Task: estimate the DFT-PBEsol result for an ordered alloy with Mo on 1 of 8 Ti sites in TiN (Fm-3m, No. 225) (neutral Ti7MoN8 cell of symmetry Fm-3m, in tension along [100], other stresses relaxed) (remark: not checked against measurements; earlier instabilities weren't tested; the pure host has one before its peak; too small to tell from the k-mesh's error).
Answer: change in the ideal tensile strength from the pure host's -0.6 %